Calculated properties

When orthorhombic WCrO4 (#65) is calculated with r2SCAN+U shifted to the HSE06 gap, the refractive index along the a axis at 589 nm is 2.95, the refractive index along the b axis at 589 nm is 2.74 and the c-axis refractive index at 589 nm is 2.81.
When orthorhombic ZrBi2S5 (#63) is calculated with r2SCAN shifted to the HSE06 gap + spin-orbit coupling, the refractive index along the a axis at 589 nm is 4.36, the refractive index along the b axis at 589 nm is 3.56 and the c-axis refractive index at 589 nm is 4.51.